Computed values

crystal & case & functional & remark & result \\
\hline
V_O defect in amorphous In-Ga-Sn oxide, In/Ga/Sn = 1/1/1 & E$_F$ = E$_{CBM}$, μ = ½E(O$_2$) & HISS & a learned potential made the glass; not checked against measurements & standard deviation over sites of the formation energy (charge +2) 0.75 eV \\
a-In-Ga-O (In:Ga = 1:1) containing an Cl_i defect & E$_F$ = E$_{CBM}$, μ = ½E(Cl$_2$) & HISS & a learned potential made the glass; not checked against measurements & standard deviation over sites of the formation energy (charge -1) 0.34 eV \\
V_O filled by one H in amorphous In-Y-O, In:Y = 5:1 & E$_F$ = E$_C$, with ½O$_2$ and ½H$_2$ as reference states & HSE06 hybrid DFT & a learned potential made the glass; not checked against measurements & standard deviation over sites of the formation energy (charge +1) 0.22 eV \\
interstitial hydrogen in amorphous aluminum tin zinc oxide (Al:Sn:Zn = 1:2:4) & E$_F$ = E$_{CBM}$, μ = ½E(H$_2$) & HISS & a learned potential made the glass; not checked against measurements; some of its traps are shallow in r2SCAN, and may ionise in a larger cell & standard deviation over sites of the formation energy (charge -1) 0.51 eV \\
V_O defect in amorphous In-Mg-Zn oxide, In/Mg/Zn = 3/1/2 & E$_F$ = E$_{CBM}$, μ = ½E(O$_2$) & r2SCAN meta-GGA & a learned potential made the glass; not checked against measurements & standard deviation over sites of the formation energy (charge +2) 0.74 eV \\
a-Ga-Zn-O (Ga:Zn = 1:1) containing an F_i defect & E$_F$ = E$_{CBM}$, μ = ½E(F$_2$) & DD-PBE0 & a learned potential made the glass; not checked against measurements & standard deviation over sites of the formation energy (charge -1) 0.32 eV \\
oxygen vacancy occupied by one hydrogen atom in amorphous InGaZnO$_4$ (quench rate 270 K/ps) & E$_F$ = E$_C$, with ½O$_2$ and ½H$_2$ as reference states & HSE06 (relaxed in HSE06) & a learned potential made the glass; not checked against measurements; some of its traps are shallow in r2SCAN, and may ionise in a larger cell; at some sites another trap is over 1 eV lower & standard deviation over sites of the formation energy (charge -1) 0.56 eV \\
an O vacancy holding one H in amorphous In-Zn oxide (In:Zn = 5:1) & Fermi level at the conduction band minimum, against ½O2 and ½H2 & r2SCAN meta-GGA & a learned potential made the glass; not checked against measurements; some of its traps are shallow in r2SCAN, and may ionise in a larger cell; at some sites another trap is over 1 eV lower & standard deviation over sites of the formation energy (charge -1) 0.55 eV \\
V_O defect in amorphous In-Sn-Zn oxide, In/Sn/Zn = 4/1/1 & E$_F$ = E$_{CBM}$, μ = ½E(O$_2$) & HSE06 hybrid DFT & a learned potential made the glass; not checked against measurements & standard deviation over sites of the formation energy (charge +2) 0.63 eV \\
chlorine incorporated in place of oxygen in an amorphous oxide of In, Ga and Zn in the atomic ratio 1:4:1 & E$_F$ = E$_C$, with ½Cl$_2$ and ½O$_2$ as reference states & HSE06 hybrid DFT & a learned potential made the glass; not checked against measurements & standard deviation over sites of the formation energy (charge +1) 0.49 eV \\
nitrogen incorporated in place of oxygen in an amorphous oxide of In, Ga and Zn in the atomic ratio 4:1:1 & E$_F$ = E$_C$, with ½N$_2$ and ½O$_2$ as reference states & r2SCAN meta-GGA & a learned potential made the glass; not checked against measurements, and a related check on crystals missed & standard deviation over sites of the formation energy (charge +1) 0.40 eV \\
a-In-Si-O (In:Si = 5:1) containing an H_i defect & E$_F$ = E$_{CBM}$, μ = ½E(H$_2$) & DD-PBE0 & a learned potential made the glass; not checked against measurements & standard deviation over sites of the formation energy (charge +1) 0.29 eV; standard deviation over sites of the formation energy (charge -1, counting only the hydride at -1) 0.23 eV \\